First-principles data

crystal & space group & functional & result \\
\hline
ZnSnAsP & I212121 & r²SCAN & lattice thermal conductivity in its best direction at 300 K by the Boltzmann equation in r2SCAN 25.03 W/(m K) \\
2H-WSe2 & P6_3/mmc, No. 194 & r²SCAN+D4 & lattice thermal conductivity in its best direction at 300 K by the Boltzmann equation in r2SCAN 56.72 W/(m K) \\
Zn3SeS2 & Cc, No. 9 & r²SCAN & lattice thermal conductivity in its best direction at 300 K by the Boltzmann equation in r2SCAN 19.35 W/(m K) \\
MgGa2SiN4 & I-42m & r²SCAN & lattice thermal conductivity in its best direction at 300 K by the Boltzmann equation in r2SCAN 88.92 W/(m K) \\
CaBi4O9 & P2/c, No. 13 & r²SCAN & lattice thermal conductivity in its best direction at 300 K by the Boltzmann equation in r2SCAN 1.86 W/(m K) \\
AgCd3InS5 & P1 & r²SCAN & lattice thermal conductivity in its best direction at 300 K by the Boltzmann equation in r2SCAN 2.59 W/(m K) \\
sinoite (Si2ON2) & - & r²SCAN & lattice thermal conductivity in its best direction at 300 K by the Boltzmann equation in r2SCAN 99.05 W/(m K) \\
CuHg2AlTe4 & Pmn2_1, No. 31 & r²SCAN+rVV10 & lattice thermal conductivity in its best direction at 300 K by the Boltzmann equation in r2SCAN 1.32 W/(m K); share of the lattice thermal conductivity in r2SCAN with dispersion forces at 300 K that is left in grains of 50 nm 56.4 % \\
Si & - & r²SCAN & lattice thermal conductivity in its best direction at 300 K by the Boltzmann equation in r2SCAN 159.79 W/(m K) \\
AgIn3P2Se2 & P-4m2, No. 115 & r²SCAN+rVV10 & lattice thermal conductivity in its best direction at 300 K by the Boltzmann equation in r2SCAN 2.12 W/(m K) \\
Cu2SiTe3 & Cc & r²SCAN & lattice thermal conductivity in its best direction at 300 K by the Boltzmann equation in r2SCAN 6.52 W/(m K) \\
Cd2GeO4 & Pnma, No. 62 & r²SCAN & lattice thermal conductivity in its best direction at 300 K by the Boltzmann equation in r2SCAN 2.27 W/(m K) \\
Hg2BeTe3 & Cmc2_1, No. 36 & r²SCAN & lattice thermal conductivity in its best direction at 300 K by the Boltzmann equation in r2SCAN 0.83 W/(m K) \\
half-Heusler ZrCoBi & - & r²SCAN & lattice thermal conductivity in its best direction at 300 K by the Boltzmann equation in r2SCAN 17.20 W/(m K) \\
Cd2Zn2TeSe3 & C2, No. 5 & r²SCAN & lattice thermal conductivity in its best direction at 300 K by the Boltzmann equation in r2SCAN 5.21 W/(m K); rise in the lattice thermal conductivity in r2SCAN at 300 K with one isotope of each element 1.5 % \\
luzonite Ga3AlAs4 & - & r²SCAN & lattice thermal conductivity in its best direction at 300 K by the Boltzmann equation in r2SCAN 35.59 W/(m K) \\